Simulation summary

clean rutile TiO2(110) surface, surface O atom (bonded to 3 Ti; 1.1 Å below the surface's top heavy atom; one of 12 alike) / r2SCAN+rVV10 / d_min(O–Ti) 1.94 Å / longest O–Ti bond 2.02 Å